DFT results

When a parallel heterobilayer of CdBr2 on InSe with AbbA BcA stacking (stacking listed bottom to top, anions in uppercase, layers strained to a common in-plane lattice constant) is calculated with rev-vdW-DF2 with spin-orbit coupling (remark: not checked against measurements), the highest valence-band energy minus the top-side vacuum energy, at 0.25 of the way from the Γ point to the K point is -6.061 eV, the share of the VBM partial charge density in layer 1 from the bottom is 94 %, the share of the VBM partial charge density in layer 2 from the bottom is 6 %, the conduction band minimum at Γ relative to the top vacuum level is -4.660 eV, the wavefunction weight on layer 1 from the bottom at the conduction band edge Ec is 73 % and the wavefunction weight on layer 2 from the bottom at the conduction band edge Ec is 27 %. When MoCl5 adsorbed on a full inhibitor layer of hexanethiol (bound by HexSH + OH* → C6H13S* + H2O; 4.5 per nm²) on amorphous Al2O3 with 7.2 OH per nm² (1.11 nm² cell) is calculated with HSE06-D3(BJ)//r2SCAN+rVV10 (remark: not checked against measurements; its electronic state is in doubt; one patch of a glass that a learned potential made; the adsorbed precursor has a lower state, perhaps behind a barrier; the slab has a lower form), the adsorption energy for molecular (undissociated) adsorption, negative if favorable is -0.57 eV. We ran PBEsol on layered h-AlN (constrained flat) with 12.5 cat.% Zn and charge-compensating nitrogen vacancies (4.17% of N sites) (zero pressure, one Al42Zn6N46 SQS) (remark: not checked against measurements) and found that its unit-cell dimension a is 3.326 angstrom and its lattice constant c is 4.175 angstrom. We ran HSE06 on the O_i-Sn_Si complex in alpha-quartz SiO2 (charge +1, spin 1/2, about C1 symmetry, nucleus: Si with 4 O at 1.60 to 1.62 Å, 4.33 Å from the atom with the most spin) (remark: the isotropic part lacks core polarization) and found that its ²⁹Si principal hyperfine coupling constant (smallest in magnitude) is 0.40 MHz, its ²⁹Si A-tensor principal component of second-largest magnitude is 0.89 MHz and its ²⁹Si principal hyperfine coupling constant of largest magnitude is 0.98 MHz. When RhCl(PF3)2* dissociation into RhCl(PF3)* and PF3* on Cl-precovered Rh(111) (2.5 Cl/nm²) (1.57 nm² surface supercell) is calculated with harmonic transition-state theory on optB88-vdW//rev-vdW-DF2 (remark: the same calculation in rev-vdW-DF2 missed its lab check on clean surfaces' barriers; no saddle, as the path falls straight to the products; may be too fast, as any rise to the separated fragments isn't counted), the decadic logarithm of the reactive sticking coefficient at 300 °C in the absence of blocking by the layer is 0.0. We ran harmonic transition-state theory on rev-vdW-DF2 on the surface reaction CCHCHC(O)CHC_ads → CHCHC_ads + CCHCO_ads over Ru(10-15) (remark: this method missed its lab check on barriers) and found that its lg(k_fwd/s⁻¹) at 200 °C is 8.6, its lg(k_fwd/s⁻¹) at 300 °C is 9.5, its lg(k_fwd/s⁻¹) at 400 °C is 10.2 and its log10 kb (s⁻¹ per site, unit coverages) at 300 °C is 5.0. When Cl on O's site in amorphous In2O3 is calculated with r²SCAN (remark: a learned potential made the glass; not checked against measurements; the sites that gave a value needn't be typical), the site-to-site standard deviation of the oxygen vacancy filling energy (from ½Cl2, charge 0 → +1, EF at the conduction band minimum) is 0.36 eV and the site-to-site standard deviation of the oxygen vacancy filling energy (from ½Cl2, charge +2 → +1, EF at the conduction band minimum) is 0.26 eV. We ran PBEsol ΔSCF on r2SCAN+rVV10 geometries on a C atom (in C7H14HfN3; bonded to 3 H and N; one of 2 alike) of the adsorbed product of the step N-Hf(C5H5)(NMe2)2* + N2H4 → N-Hf(C5H5)(NMe2)(NHNH2)* + HNMe2 (earlier: HfCp(NMe2)3 binds at N-H and loses NMe2 as HNMe2) on β-Si3N4(0001) (6.0 NH2/nm², 6.0 NH/nm²) (surface coverage 0.67 nm⁻²) (remark: not checked against measurements; the product may have lower forms) and found that its C 1s BE shift with respect to C attached to 3 H and one N in the free CpHf(NMe2)3 molecule is -1.15 eV. When the formation of [Si(C6H5O7)(OH)3]²⁻(aq) and H⁺(aq) from [Si(C6H6O7)(OH)3]⁻(aq) (ligand, in any protonation state: citrate) is calculated with PBE0-D3(BJ)/SMD//B3LYP-D4 with 12 explicit outer waters (remark: the same calculation in ωB97M-V/SMD missed its lab check; the method's mean absolute error on like measurements is 2.2 log units), the acidity constant pK_a at 25 °C is 2.2. We ran r2SCAN+rVV10 on Mg-doped anatase TiO2 with 1 Mg on the Ti sublattice and 2 H at interstitial sites per 8 f.u. (relaxed to zero stress, lowest-energy configuration sampled, SG P1, axes as in ideal anatase, a ≤ b) (remark: this method missed its lab check) and found that its frequency of the soft mode polarized along a is 113 cm-1, its soft phonon frequency for polarization along b is 110 cm-1, its soft-mode frequency (E ∥ c) is 248 cm-1, its soft-mode share of the a-axis lattice permittivity is 0.25, its b-axis soft-mode contribution normalized to the b-axis ionic dielectric constant is 0.27 and its relative contribution of the soft mode to the lattice dielectric constant along c is 0.14. We ran LDA on NaCl-type GaN with In substituting 16.7% of the cations (zero pressure, one Ga40In8N48 SQS) (remark: not checked against measurements) and found that its unit-cell dimension a is 4.270 angstrom. We ran LAK ΔSCF on r2SCAN geometries on an O atom (neighbours Zn at 1.94 Å (which has 4 O), Zn at 1.95 Å (4 O), In at 2.03 Å (5 O); 2.83 Å from the defect) at an O vacancy holding one H (charge -1; as H on metal; the missing O was bonded to 1 In, 1 Ga and 1 Zn; nearest metals Zn at 1.6 Å, Ga at 2.0 Å, In at 2.5 Å, Ga at 3.2 Å and Zn at 3.7 Å) in a-InGaZnO4 (low density, 4.75 g/cc) (remark: not checked against measurements; a learned potential made the glass; metals trap two of the electrons, and in HSE06 such forms are almost never as stable as charge +1; without the cell's charged background, about 0.2 eV higher per unit of positive charge) and found that its O 1s chemical shift in binding energy, referenced to the average of all O sites in the defect-free film is -0.95 eV. When the initial uptake of tetrakis(dimethylamido)hafnium after the inhibitor butylphosphonic acid (100 Pa; a layer with a one-molecule gap in each cell wherever it stays) on Si(100)-(2×1), with one H on each dimer atom versus amorphous HfO2 with 6.7 OH per nm² (precursor at 10 Pa) is calculated with transition-state theory on optB88-vdW//r2SCAN+rVV10 (no better than guessing on published processes) (remark: r2SCAN+rVV10 missed its lab check on sticking probabilities; first steps on ideal surfaces, not a film's selectivity; one patch of a glass that a learned potential made; this approach missed its lab check on selectivity; uptake on HfO2 may be too high), the decadic logarithm of the rate of uptake on H-terminated Si normalised to that on HfO2 (150 °C) is -15.5 and the decadic logarithm of the rate of uptake on H-terminated Si normalised to that on HfO2 (250 °C) is -14.2. When an extra Na atom in amorphous SiOₓ with x = 1.5 (EF = (E_VBM + E_CBM)/2) is calculated with DD-PBE0 on r2SCAN geometries (remark: not checked against measurements; the glass is a bond-switching model), the equilibrium charge state is 1 e. When the aqueous cleavage of the B-F bond of [B(OH)F2-F]⁻ by OH⁻ (3 further explicit waters, etchant at 1 mol/L, dissociative path) is calculated with PBE0-D3(BJ)/SMD//B3LYP-D4 (remark: this method missed its lab check; continuum solvation is poor at so high a charge), the overall free-energy barrier ΔG‡ (25 °C, largest climb from the reactants or any earlier minimum) is 86.1 kJ mol⁻¹ and the lg(k/s⁻¹) per bond from Eyring theory at 25 °C and c(etchant) = 1 mol/L is -2.3. We ran r2SCAN+rVV10 on rescaled rev-vdW-DF2 geometries on S substituting for one Ni atom at a depth of 0.7 Å in Si-terminated NiSi2(111) (optimized geometry has S off its nominal site) (remark: the same calculation in rev-vdW-DF2 missed its lab check on pure metals) and found that its energy of substituting sulfur from gaseous H2S less H2 for nickel, with the removed atom going to ferromagnetic solid nickel is 1.03 eV and its segregation energy relative to the equivalent site 3.8 Å below the surface (negative if this site is favored) is -3.62 eV.